fluorinated monoclinic HfO2(-111) surface (18.3 F/nm²), surface F atom (bonded to 2 Hf; 1.3 Å below the adsorbate-free surface's top heavy atom) beside intact adsorbed Si(OEt)4, θ = 0.76 nm⁻² / PBEsol ΔSCF on r²SCAN+rVV10 geometries (remark: its lab check passed, but had no case like this; the surface is metastable, as it has a lower form; a bond of the surface opens) / E_B(F 1s) (adsorbate-free surface E_vac = 0, calibrated to one experimental line): 692.90 eV
clean (100) surface of MgO, F atom (bonded to Mo, and to Mg of the surface; one of 4 alike) of intact adsorbed MoF6, θ = 0.71 nm⁻² / r²SCAN ΔSCF on r²SCAN+rVV10 geometries (remark: its lab check passed, but had no case like this; a bond of the surface opens; less sure, as electrons probably drifted into a level that the hole pulls down) / E_B(F 1s) (adsorbate-free surface E_vac = 0, calibrated to one experimental line): 689.93 eV
bare (010) face of beta-Ga2O3, F atom (in F5W; bonded to W; F-W 1.86 Å) of reacted WF6 (split into F5W (on Ga and O) and F (on Ga)), θ = 0.73 nm⁻² / HSE06 ΔSCF on r²SCAN+rVV10 geometries (remark: its lab check passed, but had no case like this; the surface is metastable, as it has a lower form; other products may be lower; less sure, as electrons probably drifted into a level that the hole pulls down) / E_B(F 1s) (adsorbate-free surface E_vac = 0, calibrated to one experimental line): 690.69 eV
bare Al(111) surface, F atom (bonded to W; F-W 1.84 Å; one of 2 alike) of intact adsorbed WF6, θ = 0.91 nm⁻² / RPBE ΔSCF on r²SCAN+rVV10 geometries (remark: its lab check passed, but had no case like this; partly dissociated, with a bond stretched by over 18%; at best metastable, as a reacted form is lower) / F 1s binding energy (referenced to the Fermi level, calibrated to one measured line): 684.55 eV
bare Ir(111) surface, F atom (bonded to Ta, and to Ir of the surface; one of 2 alike) of intact adsorbed TaF5, θ = 0.98 nm⁻² / r²SCAN ΔSCF on r²SCAN+rVV10 geometries (remark: its lab check passed, but had no case like this) / F 1s binding energy (referenced to the Fermi level, calibrated to one measured line): 683.98 eV
adsorbate-free Y2O3(111) in the bixbyite structure, F atom (in F5Mo; bonded to Mo; F-Mo 1.86 Å) of reacted MoF6 (split into F5Mo (on O and Y) and F (on Y)), θ = 0.52 nm⁻² / r²SCAN ΔSCF on r²SCAN+rVV10 geometries (remark: its lab check passed, but had no case like this; other products may be lower; less sure, as electrons probably drifted into a level that the hole pulls down) / E_B(F 1s) (adsorbate-free surface E_vac = 0, calibrated to one experimental line): 689.65 eV
surface-hydroxylated bixbyite-structured In2O3(111) bearing 3.4 bridge-bonded OH per nm², F atom (bonded to 3 In of the surface) of reacted MoF6 (split into F5MoO (with O from the slab, on In) and F (on In)), θ = 0.56 nm⁻² / PBEsol ΔSCF on r²SCAN+rVV10 geometries (remark: its lab check passed, but had no case like this; other products may be lower) / E_B(F 1s) (adsorbate-free surface E_vac = 0, calibrated to one experimental line): 689.10 eV
bare Ge(100), with buckled dimers (p(2×2)), F atom (bonded to C; one of 3 alike) of intact adsorbed CF3COOH, coverage 0.78 per nm² / HSE06 ΔSCF on r²SCAN+rVV10 geometries / E_B(F 1s) (adsorbate-free surface E_vac = 0, calibrated to one experimental line): 692.33 eV
bare Ta(110) surface, F atom (bonded to 3 Ta of the surface) of reacted HF (split into F (on Ta) and H (on Ta)), θ = 0.81 nm⁻² / PBEsol ΔSCF on r²SCAN+rVV10 geometries (remark: its lab check passed, but had no case like this; other products may be lower) / F 1s binding energy (referenced to the Fermi level, calibrated to one measured line): 685.39 eV
fluorinated wurtzite ZnO(10-10), with 11.9 F per nm², surface F atom (bonded to Zn, and to Ti of the adsorbate; level with the adsorbate-free surface's top heavy atom) beside reacted TiCl4 (split into Cl3Ti (on F, O and Zn) and Cl (on Zn)), coverage 0.75 per nm² / r²SCAN ΔSCF on r²SCAN+rVV10 geometries (remark: its lab check passed, but had no case like this; the surface is metastable, as it has a lower form; other products may be lower) / E_B(F 1s) (adsorbate-free surface E_vac = 0, calibrated to one experimental line): 692.11 eV
bare Si0.5Ge0.5(100), with buckled dimers (p(2×2)), F atom (bonded to C; one of 6 alike) of intact adsorbed hexafluorobutadiene, coverage 0.82 per nm² / HSE06 ΔSCF on r²SCAN+rVV10 geometries (remark: its lab check passed, but had no case like this; one random arrangement of the alloy) / E_B(F 1s) (adsorbate-free surface E_vac = 0, calibrated to one experimental line): 691.25 eV
clean m-ZrO2(-111), F atom (bonded to Zr of the surface) of reacted SF4 (split into F3S (on O and Zr) and F (on Zr)), θ = 0.75 nm⁻² / PBEsol ΔSCF on r²SCAN+rVV10 geometries (remark: its lab check passed, but had no case like this; other products may be lower) / E_B(F 1s) (adsorbate-free surface E_vac = 0, calibrated to one experimental line): 689.13 eV
bare anatase TiO2(101), F atom (bonded to C, and to Ti of the surface) of intact adsorbed hexafluoroacetylacetone (enol), coverage 0.86 per nm² / r²SCAN ΔSCF on r²SCAN+rVV10 geometries (remark: its lab check passed, but had no case like this; at best metastable, as a reacted form is lower) / E_B(F 1s) (adsorbate-free surface E_vac = 0, calibrated to one experimental line): 692.88 eV
clean (10-10) surface of GaN, F atom (bonded to Ga of the surface; F-surface Ga 1.74 Å) of reacted NF3 (split into N2 (with N from the slab, on Ga) and 3 × F (on Ga)), θ = 1.01 nm⁻² / PBEsol ΔSCF on r²SCAN+rVV10 geometries (remark: its lab check passed, but had no case like this; other products may be lower) / E_B(F 1s) (adsorbate-free surface E_vac = 0, calibrated to one experimental line): 689.09 eV
orthorhombic Hf0.5Zr0.5O2(100) on amorphous SiO2, added F atom (bonded to 1 Zr at 2.07 Å and 1 Hf at 2.17 Å with an angle of 123°; 0.7 Å into the orthorhombic Hf0.5Zr0.5O2 from the interface) at an O vacancy with added F (charge +1; 0.7 Å into the orthorhombic Hf0.5Zr0.5O2 from the interface) in a stack / PBEsol ΔSCF on HSE06 geometries (remark: atoms' shifts narrowly missed their lab check; one small model of the interface; the alloy is an ordered stand-in) / core-level F 1s binding energy (from the valence band maximum of orthorhombic Hf0.5Zr0.5O2, calibrated to one measured line): 683.65 eV